First-principles data

Fe3Ni2Pt (space group Pmma, No. 51) | GGA-PBEsol | E_f -0.10 eV/atom
Eu2H6Zn (space group P-3m1, No. 164) | PBEsol+U+SOC | density of states within about 0.2 eV of the Fermi energy 0.008 states/eV per atom | highest spin magnetic moment among all atomic sites 6.690 μ_B | maximum on-site orbital magnetic moment (absolute value) 0.036 μ_B
As2Mg (space group Cmce, No. 64) | r²SCAN | θ_D from elastic constants 330.9 K
Au2CoInSn (space group P3m1, No. 156), treated as non-magnetic | RPA@PBEsol (remark: doubtful: it includes the strain energy of another functional's geometry) | ΔE vs. the FM-initialized calculation 3.43 meV per Co atom